First-principles data

r2SCAN gives Co replacing Cu in tetragonal CuBaPS$_4$ (#82) (substitution level 1/4) a net spin moment of the cell of 2 μB and a largest spin moment on one atom of 1.836 μB.
LDA gives a neutral Zn vacancy (site 2 of 2) in Cd5Zn2S7 (Cm) (28-atom cell) (remark: doubtful: the moment doesn't fit the electron count, so bands are partly filled on this k-mesh) a net spin moment of the cell of 0.828 μB and a largest spin moment on one atom of 0.313 μB.
r2SCAN gives Si replacing Al (site 2 of 3) in monoclinic Al$_3$Ga$_3$In$_2$P$_8$ (#6) (substitution level 1/6) (remark: doubtful: the moment doesn't fit the electron count, so bands are partly filled on this k-mesh) a net spin moment of the cell of 0.554 μB and a largest spin moment on one atom of 0.071 μB.
r2SCAN gives a neutral Tl interstitial in K2TlAsCl6 (R3) (30-atom cell) a net spin moment of the cell of 1 μB and a largest spin moment on one atom of 0.408 μB.
PBEsol predicts that a neutral K vacancy defect (9-fold site) in orthorhombic TaK$_7$As$_4$ (#31) (supercell size: 24 atoms) has a net spin moment of the cell of 1 μB and a largest spin moment on one atom of 0.151 μB.
r2SCAN predicts that a neutral Ni vacancy defect (next to 8 Al, 2 Co, 3 Ni and 1 Ru) in orthorhombic Al$_6$Ni$_3$Co$_2$Ru (#25) (supercell size: 24 atoms) (remark: doubtful) has a net spin moment of the cell of 1.862 μB and a largest spin moment on one atom of 0.659 μB.
r2SCAN predicts that neutral interstitial O in orthorhombic manganese tungsten oxide (#63) (supercell size: 36 atoms) (remark: not the ground state) has a net spin moment of the cell of 28 μB and a largest spin moment on one atom of 4.270 μB.
r2SCAN+rVV10 predicts that Mn replacing Sb (site 1 of 3) in trigonal SbTe (#164) (substitution level 1/18) (remark: doubtful: the moment doesn't fit the electron count, so bands are partly filled on this k-mesh) has a net spin moment of the cell of 4.275 μB and a largest spin moment on one atom of 4.470 μB.
LDA predicts that neutral interstitial N in monoclinic GaIn$_6$ScN$_8$ (#12) (supercell size: 32 atoms) (remark: doubtful: the moment doesn't fit the electron count, so bands are partly filled on this k-mesh) has a net spin moment of the cell of 0.875 μB and a largest spin moment on one atom of 0.308 μB.
HSE06 gives a neutral Zn-on-As antisite in tetragonal ZnGdAsO (#129) (supercell size: 32 atoms) (remark: doubtful) a net spin moment of the cell of 55 μB.
PBEsol predicts that Si replacing P in a sheet of MgPSe$_3$ (with 12.5% silicon) (remark: doubtful) has a net spin moment of the cell of 0.946 μB.
LDA gives a neutral O vacancy defect in rhombohedral NiMgO$_3$ (#148) (supercell size: 40 atoms) a net spin moment of the cell of 2 μB and a largest spin moment on one atom of 0.644 μB.
mTASK gives Nb substituting for Cr in MgCoCrS4 (Imma) (1 in 4) a net spin moment of the cell of 19 μB and a largest spin moment on one atom of 3.411 μB.
SOGGA predicts that Na replacing Y (site 1 of 2) in cubic yttrium(III) oxide (#206) (substitution level 1/16) has a net spin moment of the cell of 1.999 μB and a largest spin moment on one atom of 0.126 μB.
HSE06 gives a neutral Cu vacancy defect in tetragonal Cu$_2$NiPt (#139) (supercell size: 32 atoms) (remark: doubtful) a net spin moment of the cell of 7.758 μB.
LDA gives Sb replacing Si in low quartz (silicon(IV) oxide) (with 16.7% antimony) a net spin moment of the cell of 1 μB and a largest spin moment on one atom of 0.189 μB.
LDA predicts that a neutral Br vacancy defect in a sheet of LuH$_2$Br (supercell size: 32 atoms) (remark: doubtful: the moment doesn't fit the electron count, so bands are partly filled on this k-mesh) has a net spin moment of the cell of 0.818 μB and a largest spin moment on one atom of 0.099 μB.
PBEsol predicts that Pt replacing Ir in tetragonal Ni$_2$Ir (#139) (with 20% platinum) (remark: doubtful) has a net spin moment of the cell of 2.031 μB and a largest spin moment on one atom of 0.187 μB.
r2SCAN predicts that a neutral P vacancy (site 2 of 5) in Ga5Al3P8 (Pmm2) (32-atom cell) (remark: doubtful: the moment doesn't fit the electron count, so bands are partly filled on this k-mesh) has a net spin moment of the cell of 0.889 μB and a largest spin moment on one atom of 0.105 μB.
HSE06 predicts that Ag replacing Au in cubic AuMn$_2$S$_4$ (#227) (substitution level 1/4) has a net spin moment of the cell of 27.99 μB and a largest spin moment on one atom of 3.741 μB.
r2SCAN gives a neutral O vacancy defect (1-fold site) in orthorhombic ferrous sulphate (#62) (supercell size: 48 atoms) a net spin moment of the cell of 32 μB and a largest spin moment on one atom of 3.532 μB.
PBEsol gives Y replacing Ho in tetragonal HoNaRb$_2$F$_6$ (#87) (substitution level 1/4) a net spin moment of the cell of 12 μB and a largest spin moment on one atom of 3.858 μB.
HSE12 predicts that Al substituting for Co in FeCo2InN (P2/m) (1 in 12) (remark: doubtful: the cells may be in different spin or electronic states, so their differences needn't come from the stated change) has a net spin moment of the cell of 30.76 μB and a largest spin moment on one atom of 2.892 μB.
rMS-RPBEl gives O replacing F (site 3 of 3) in monoclinic VB$_2$F$_8$ (#12) (with 3.12% oxygen) a net spin moment of the cell of 11 μB and a largest spin moment on one atom of 2.738 μB.
r2SCAN+D3(BJ) predicts that a neutral Ga vacancy (site 3 of 8) in Ga8TeSe5S2 (P1) (32-atom cell) (remark: doubtful: the moment doesn't fit the electron count, so bands are partly filled on this k-mesh) has a net spin moment of the cell of 0.778 μB and a largest spin moment on one atom of 0.178 μB.
vdW-DF-C09 predicts that Br replacing I in a sheet of MnCa$_2$I$_6$ (substitution level 1/24) has a net spin moment of the cell of 20 μB and a largest spin moment on one atom of 4.612 μB.
optB88-vdW predicts that Ba replacing Rb in tetragonal ZrRb$_2$Br$_6$ (#87) (substitution level 1/8) has a net spin moment of the cell of 0.999 μB and a largest spin moment on one atom of 0.182 μB.
r2SCAN+D3(BJ) gives S replacing P in tetragonal Al$_3$CuP$_2$Se$_2$ (#115) (substitution level 1/8) (remark: doubtful) a net spin moment of the cell of 0.222 μB and a largest spin moment on one atom of 0.007 μB.
r2SCAN gives As substituting for Te in K2Na2SeTe (P4mm) (1 in 8) a net spin moment of the cell of 1 μB.
PBEsol gives Zn substituting for Al (site 1 of 2) in ScInAl2N4 (Pmm2) (1 in 8) (remark: doubtful) a net spin moment of the cell of 0.480 μB and a largest spin moment on one atom of 0.068 μB.
LDA predicts that a lanthanum substitutional on strontium (LaSr) in NaSrRhF6 (P312) (x_La = 25%) has a net spin moment of the cell of 1 μB and a largest spin moment on one atom of 0.379 μB.
r2SCAN+D3(BJ)-ATM predicts that Te replacing Br in tetragonal Rb$_2$SeBr$_4$ (#139) (substitution level 1/16) has a net spin moment of the cell of 1 μB and a largest spin moment on one atom of 0.291 μB.